| Formula | System | Theory | Remark | Ru 3d5/2 CLS relative to the substrate component [eV] | Initial-state contribution to the substrate-referenced ruthenium 3d5/2 binding-energy shift [eV] | Ru 3d5/2 final-state shift vs. the substrate line [eV] |
|---|---|---|---|---|---|---|
| bare RuAl(110) | surface Ru atom (bonded to H, 6 Al and 4 Ru, and to Si of the adsorbate; 0.2 Å above the adsorbate-free surface's top heavy atom) beside reacted SiH(NMe2)3 (split into C6H18N3Si (on Ru) and H (on Ru)), coverage 1.00 per nm² | r²SCAN ΔSCF on r²SCAN+rVV10 geometries | its lab check passed, but had no case like this; other products may be lower | 0.30 | 0.24 | 0.06 |